DFT results

crystal, space group, system, method, remark, result
Ir2PtNiSi4, "Pm, No. 6", (100) plane strained biaxially by +1.2%, SevenNet-0 (machine-learned potential), -, strain energy 2.841 meV atom⁻¹; avg. in-plane stress (+ = tension) 2.642 GPa
ZnTe, "P6422, No. 181", (0001) plane strained biaxially by +2.25%, GGA-PBEsol, -, strain energy 6.348 meV atom⁻¹; avg. in-plane stress (+ = tension) 1.829 GPa
ZnIn2Se4, Aem2, -1.2% biaxial strain in the (001) plane, GGA-PBEsol, -, strain energy 1.352 meV atom⁻¹; avg. in-plane stress (+ = tension) -0.654 GPa
ordered In0.75Ga0.25Sb, "Cm, No. 8", (001) plane strained biaxially by -1.5%, GGA-PBE, -, strain energy 3.291 meV atom⁻¹; avg. in-plane stress (+ = tension) -1.030 GPa
tetragonal BiOCl, P4/nmm, +1.5% uniaxial strain along [110], PBE+D3(BJ), -, strain energy 1.620 meV atom⁻¹; σ_uniaxial (tensile > 0) 1.925 GPa
RuWO5, "Amm2, No. 38", (100) plane strained biaxially by +1.5%, GGA-PBEsol, doubtful, strain energy 9.078 meV atom⁻¹
ordered NaTa0.5Nb0.5O3, "P4/m, No. 83", (001) plane strained biaxially by +1%, GGA-PBE, -, strain energy 1.806 meV atom⁻¹; avg. in-plane stress (+ = tension) 2.680 GPa
Cd2ZnCl6, -, "2D sheet, biaxial strain ε∥ = +3.6%", LDA, -, strain energy 13.35 meV atom⁻¹; mean normal membrane stress (tension positive) 1.685 N/m
WC-type MoP, -, (0001) plane strained biaxially by +2%, SevenNet-0 (machine-learned potential), -, strain energy 7.518 meV atom⁻¹; avg. in-plane stress (+ = tension) 4.078 GPa
Sn2PO4Cl, "Ama2, No. 40", (001) plane strained biaxially by -1.6%, PET-OMAD-S (machine-learned potential), -, strain energy 2.458 meV atom⁻¹; avg. in-plane stress (+ = tension) -1.453 GPa
ordered AlAs0.5Sb0.5, "P-4m2, No. 115", -2% axial strain in the [110] direction, GGA-PBEsol, -, strain energy 1.973 meV atom⁻¹; σ_uniaxial (tensile > 0) -1.186 GPa
CdCl2, "R-3m, No. 166", "uniaxial ε_[1-100] = +1.5%, ε⊥ = 0", LDA, -, strain energy 1.049 meV atom⁻¹; σ_uniaxial (tensile > 0) 0.961 GPa
BaS2, "C2/c, No. 15", "under biaxial strain of +3% in the (001) plane, other dimensions fixed", WC, -, strain energy 13.39 meV atom⁻¹; avg. in-plane stress (+ = tension) 2.340 GPa
ordered Ge0.625Si0.375, "Cm, No. 8", -3% axial strain in the [010] direction, B3LYP, doubtful: it includes the strain energy of another functional's geometry, strain energy 13.23 meV atom⁻¹
ordered In0.75Al0.25As, "Cm, No. 8", -1% axial strain in the [100] direction, GGA-PBE, -, strain energy 0.818 meV atom⁻¹; σ_uniaxial (tensile > 0) -0.831 GPa
V3Hf2Ta3C8, "Pm, No. 6", "under biaxial strain of +3% in the (100) plane, other dimensions fixed", GGA-PBE, doubtful, strain energy 38.34 meV atom⁻¹
MgMnS2, "C2/m, No. 12", +2.25% [001]/[010] shear strain, PET-OMat-S (machine-learned potential), doubtful: it relaxed to a cell whose proportions differ from the given one's by over 8%, strain energy 0.807 meV atom⁻¹; shear stress 0.634 GPa
ordered HgS0.5Te0.5, "P3m1, No. 156", (0001) plane strained biaxially by -1%, r²SCAN, -, strain energy 1.515 meV atom⁻¹; avg. in-plane stress (+ = tension) -0.774 GPa
Mg2H2O3, -, "2D sheet, biaxial strain ε∥ = +3%", GGA-PBEsol, -, strain energy 10.75 meV atom⁻¹; mean normal membrane stress (tension positive) 5.039 N/m
ordered ZnGa0.5In1.5O4, "R-3m, No. 166", (0001) plane strained biaxially by +2.4%, GGA-PBEsol, -, strain energy 10.90 meV atom⁻¹; avg. in-plane stress (+ = tension) 6.261 GPa
MgZnPI, P3m1, +1.6% biaxial strain in the (0001) plane, PET-OMat-S (machine-learned potential), -, strain energy 4.076 meV atom⁻¹; avg. in-plane stress (+ = tension) 1.336 GPa
In4GaAlN6, "Cm, No. 8", "uniaxial ε_[001] = +2%, ε⊥ = 0", GGA-PBEsol, -, strain energy 4.016 meV atom⁻¹; σ_uniaxial (tensile > 0) 4.699 GPa
GeSi3C3Sn, "P3m1, No. 156", "under biaxial strain of +1.5% in the (10-10) plane, other dimensions fixed", CHGNet 0.3.0 (machine-learned potential), -, strain energy 6.013 meV atom⁻¹; avg. in-plane stress (+ = tension) 4.709 GPa
BiSbS3, -, "sheet, +0.8% biaxial strain in its plane", LDA, -, strain energy 1.100 meV atom⁻¹; mean normal membrane stress (tension positive) 0.822 N/m
KTaO3, Pm-3m, "-3.6% biaxial strain in the (001) plane, other dimensions held", GGA-PBEsol, -, strain energy 63.57 meV atom⁻¹; avg. in-plane stress (+ = tension) -24.15 GPa
Fe2Mn, "I4/mmm, No. 139", -3% axial strain in the [110] direction, MEAM (force field), -, strain energy 1.090 meV atom⁻¹; σ_uniaxial (tensile > 0) -0.734 GPa
BaCoSO, "Cmcm, No. 63", (100) plane strained biaxially by +2%, PET-OMat-S (machine-learned potential), -, strain energy 6.152 meV atom⁻¹; avg. in-plane stress (+ = tension) 2.288 GPa
SiO2, "P6422, No. 181", (11-20) plane strained biaxially by -3.6%, non-SCC DFTB (tight binding), -, strain energy 22.39 meV atom⁻¹; avg. in-plane stress (+ = tension) -7.541 GPa
MgSn5O6, "P4mm, No. 99", (001) plane strained biaxially by +2.4%, PBE+D3(BJ), doubtful, strain energy 9.522 meV atom⁻¹
CsRbTeI6, "F-43m, No. 216", "uniaxial ε_[001] = +4.5%, ε⊥ = 0", PET-OMat-S (machine-learned potential), -, strain energy 3.350 meV atom⁻¹; σ_uniaxial (tensile > 0) 0.416 GPa
V2Mo2O11, R-3m, -0.5% uniaxial strain along [0001], PBE+D3(BJ), -, strain energy 0.044 meV atom⁻¹; σ_uniaxial (tensile > 0) -0.206 GPa
NaCsGeCl6, F-43m, +0.8% biaxial strain in the (110) plane, GGA-PBEsol, -, strain energy 0.005 meV atom⁻¹; avg. in-plane stress (+ = tension) 0.218 GPa